Calculated properties

BLYP+D3 gives Zn5C2Te (space group P-62m) (-1% biaxial strain in the (0001) plane) a volume of 16.6 Å³ per atom.